When interstitial Ru (Ru_i) diffusion in tantalum disilicide (P6_222, #180) is calculated with PBEsol on r2SCAN geometries (remark: not checked against measurements), the Em along [100] is 2.00 eV, the activation energy for migration in three dimensions is 2.15 eV and the solution energy at the highest saddle point, relative to bulk Ru is 4.85 eV.

We ran RPBE on the Al vacancy on Al/V-terminated D022 Al3V(112) (ideal cut) (remark: the same calculation in r2SCAN missed its lab check on pure metals' adatoms; its lowest form is V vacancy plus V on Al's site; uses lower magnetic states in which it wasn't relaxed; this ideal face wouldn't be stable in equilibrium) and found that its Em (∥ [11-1]) is 1.39 eV, its Ea of diffusion ∥ [11-1], formation energy included, stoichiometric crystal at 300 °C is 2.53 eV, its migration barrier along [11-1] relative to the lowest metastable state on the path is 1.00 eV, its activation energy for migration across [11-1] is 1.09 eV, its diffusion activation energy Q = E_f + Em across [11-1], stoichiometric crystal at 300 °C is 2.24 eV and its migration barrier across [11-1] relative to the lowest metastable state on the path is 0.71 eV.

When migration of the Sb_As–V_As pair in CuAu-type GaInAs2 (an ordered alloy, path: the lowest for long-range travel, charge +1) is calculated with r²SCAN (remark: not checked against measurements), the migration barrier Em is 2.62 eV.

We ran RPBE on the surface vacancy V_Cu on Al/Cu-terminated CuAl(100) (C2/m structure) (ideal cut, lowest-energy termination, cell with β = 125°) (remark: the same calculation in r2SCAN missed its lab check on pure metals' adatoms; this ideal face wouldn't be stable in equilibrium) and found that its Em (∥ [0-10]) is 0.86 eV.

When interstitial Au (Au_i) diffusion in β-trisilicon tetranitride (path: the lowest for long-range travel along one line, charge -1) is calculated with PBEsol (remark: not checked against measurements), the migration barrier Em is 0.17 eV, the ΔVm (> 0 if the migration barrier rises under compression) is -0.3 Å³, the slope of migration energy vs. tensile biaxial strain in the (001) plane is -6 meV/% and the strain derivative of the migration barrier for uniaxial stress along [100] (tensile strain positive) is -2 meV/%.

We ran PBEsol on the Ti adatom on Al-terminated Cmmm Al2Ti(110) (ideal cut, lowest-energy termination, with the a axis shorter than b) (remark: the same calculation in r2SCAN missed its lab check on pure metals' adatoms; its lowest form is Ti on Al's site plus Al adatom; a lower path may exist; may not be converged with the cell's size; uses lower magnetic states in which it wasn't relaxed; this ideal face wouldn't be stable in equilibrium) and found that its activation energy for migration across [001] is 1.79 eV, its diffusion activation energy Q = E_f + Em across [001], stoichiometric crystal at 300 °C is 2.55 eV and its energy of the saddle point for diffusion perpendicular to [001] with respect to the unreconstructed defect is 1.55 eV.

When vacancy-mediated Au diffusion in hafnium(III) nitride (Fm-3m, #225) (on Hf's site, paired with a vacancy of Hf) is calculated with RPBE on r2SCAN geometries (remark: not checked against measurements; activation energies built on it missed their lab check), the activation energy for migration in three dimensions is 3.92 eV and the highest saddle-point energy for solute jumps, relative to the most stable solute–vacancy pair is 3.92 eV.

When interstitial H (H_i) diffusion in zircon-type ZrSiO4 (path: the lowest for long-range travel along one line, charge +1) is calculated with PBEsol (remark: not checked against measurements), the migration barrier Em is 0.29 eV, the ΔVm (> 0 if the migration barrier rises under compression) is 0.2 Å³, the slope of migration energy vs. tensile biaxial strain in the (001) plane is 6 meV/%, the min. dE_m/dε over orientations (uniaxial stress ∥ [100], tensile ε > 0) is 2 meV/% and the maximum strain derivative of the migration barrier over orientations, uniaxial stress along [100] (tensile strain positive) is 3 meV/%.